With WC, we obtain for the tetragonal AuBr3Cs perovskite (100) surface (15.3 Å slab) an EA of 5.2 eV.
With HISS, we obtain for tetragonal CuFSrTe (#129) a calculated largest energy gap near the Fermi level of 2.910 eV and a calculated E_LUMO − E_HOMO of 2.910 eV.
With r2SCAN+D3(BJ)-ATM, we obtain for tetragonal Hf2O (#136) a DOS within ~0.4 eV of E_F of 0.422 states/eV per atom.
Calculations on a neutral Zn vacancy (site 3 of 3) in Cd3HgZn3S7 (R3m) (42-atom cell) with GGA-PBEsol yield a calculated largest energy gap near the Fermi level of 0.653 eV and a calculated E_LUMO − E_HOMO of 0.000 eV.
With r²SCAN, we obtain for KSr2RuO5 (Immm) (remark: not the ground state) a magnetization M of 0.3 Bohr magnetons per atom.
With HSE06, we obtain for the orthorhombic MnPt2Zn8 (010) surface (#71) (10.5 Å slab) (remark: not the ground state) a magnetization M of 0.4 Bohr magnetons per atom.
With GGA-PBEsol, we obtain for tetragonal Cd5S4Se (#82) a conduction-band effective mass of 0.10 m₀.
With GGA-PBEsol, we obtain for the trigonal MgPb2SSe2 (11-20) surface (#156) (8.2 Å slab) an EA of 3.5 eV.
With LDA, we obtain for the (100) surface of Mg2SSe (Pmmn) (3.8 Å film) (remark: doubtful: it includes the strain energy of another functional's geometry) a surface energy σ of 0.9 J/m2.
Calculations on a (10-11) film of Ta6Mo (about 8 Å thick ({653} on the underlying cubic axes), with Hf for the outermost Ta) with HSE12s yield a calculated band gap of 0.0 eV.
With HISS, we obtain for a nanosheet of trigonal F2O6P2Ti (#164) (3L) a calculated lowest direct band-gap energy E_dir of 4.979 eV and a harmonic mean of the directional hole effective masses of 1.180 m₀.
Calculations on the rhombohedral InO3Sb (11-20) surface (#160) (11.9 Å slab) with GGA-PBEsol (remark: doubtful: the cells may differ in a second way, such as a distortion that only some of them made, so their differences needn't come from the stated change) yield a surface energy σ of 0.8 J/m2.
Calculations on Cr substituting for V in A15 V3Si (Pm-3n) (4.17% Cr) with r²SCAN (remark: doubtful: the cells may differ in a second way, such as a distortion that only some of them made, so their differences needn't come from the stated change) yield an average bond length at the dopant site (14 nearest neighbors) of 2.694 angstrom.
Calculations on the tetragonal IrPt8 (110) surface (#139) (17.6 Å slab) with r²SCAN yield a mean NN distance of 2.737 angstrom, a geometric slab thickness excluding atomic radii of 15.59 angstrom and a separation of the closest pair of atoms of 2.698 angstrom.
Calculations on the (001) surface of ScPdIn2 (Cmcm) (7.3 Å film) with GGA-PBEsol (remark: doubtful: the differences between the cells may be largely numerical noise or rounding) yield a vacuum work function of 4.0 eV.
Calculations on the tetragonal CaGe2Pt4 (001) surface (#136) (5.9 Å slab) with r²SCAN yield a mean NN distance of 2.536 angstrom, a geometric slab thickness excluding atomic radii of 4.132 angstrom and a separation of the closest pair of atoms of 2.441 angstrom.
With r2SCAN+SOC, we obtain for a neutral H_i center in orthorhombic HfS4Sc2 (#65) (28-atom supercell) a DOS within ~0.4 eV of E_F of 0.384 states/eV per atom.
Calculations on a Ca_Y center in tetragonal B4Y (#127) (1 out of 8) with r²SCAN yield a lattice parameter a of 7.107 angstrom, a cell parameter along the c axis of 4.024 angstrom, an average bond length at the dopant site (18 nearest neighbors) of 2.825 angstrom and a lattice volume change on a per-atom basis of 0.274 %.
With HISS+SOC, we obtain for a nanosheet of rhombohedral F2O2U (#166) (4L) an EA of 5.0 eV.
Calculations on a neutral V_Ag center (site 2 of 2) in hexagonal Ag6AlMg (#187) (24-atom supercell) with HSE06 (remark: doubtful) yield a DOS within ~0.4 eV of E_F of 0.270 states/eV per atom.
Calculations on a neutral I_Cl center in trigonal ClH2I3Y2 (#156) (32-atom supercell) with HSE06+D3(BJ) yield a calculated largest energy gap near the Fermi level of 3.817 eV and a calculated E_LUMO − E_HOMO of 3.817 eV.
Calculations on the tetragonal FeMn2Ni2Pd (110) surface (#99) (7.7 Å slab) with HSE06 (remark: doubtful: the cells may be in different spin or electronic states, so their differences needn't come from the stated change) yield a DOS within ~0.2 eV of E_F of 0.228 states/eV per atom and a spin polarisation of the electronic states near the Fermi level of -2.86 %.
Calculations on As substituting for S (next to 2 Ac and 1 Y) in Cs2AcYS4 (P2/m) (1 in 16) with SevenNet-l3i5+D3(BJ) (machine-learned potential) yield an energy of substitution of 3.2 eV.
Calculations on the orthorhombic NbTa2W3 (010) surface (#65) (20.4 Å slab) with HSE06 yield a calculated band gap of 0.0 eV.
Calculations on tetragonal O4Rb2Te (#139) with r²SCAN yield a lattice parameter a of 4.008 angstrom and a cell parameter along the c axis of 14.06 angstrom.
With r²SCAN, we obtain for orthorhombic CoLaPt3Rh (#74) (remark: not the ground state) an incompressibility of 167 GPa.
With GGA-PBEsol, we obtain for a film with its surfaces parallel to the (100) planes of CaRbSb (roughly 11 Å in thickness, outermost Ca sites occupied by Sr) a mean NN distance of 3.255 angstrom, a thickness between the outermost atoms of 8.373 angstrom and a nearest-neighbour distance from a substitution site to the rest of the slab of 3.101 angstrom.
With BLYP, we obtain for the tetragonal AuHfPd2 (110) surface (#123) (4.8 Å slab) (remark: doubtful) a DOS within ~0.2 eV of E_F of 0.455 states/eV per atom.
Calculations on orthorhombic AuCa3Pt2 (#65) with GGA-PBEsol yield a DOS within ~0.2 eV of E_F of 0.309 states/eV per atom, a G_H of 31.69 GPa, a VRH Young's modulus of 82.84 GPa, a ν_VRH of 0.307, a longitudinal wave speed c_L in a polycrystal of 3.502 km s⁻¹ and a transverse elastic wave velocity in the polycrystal of 1.848 km s⁻¹.
With LDA, we obtain for monoclinic As4SSc6Te (#12) an average volume per atom of 20 Å³/atom.
Calculations on Hf4Cu4Sn2Si2As3P (Fmm2) with SevenNet-0 (machine-learned potential) yield a transverse elastic wave velocity in the polycrystal of 1.901 km s⁻¹ and an elastic-constant Debye temperature T_D of 248.5 K.
With r2SCAN+D3(BJ), we obtain for a nanosheet of monoclinic MoS6W2 (#8) (number of layers: 1) a mean NN distance of 2.404 angstrom, a thickness between the outermost atoms of 3.118 angstrom and a lattice parameter a of 5.496 angstrom.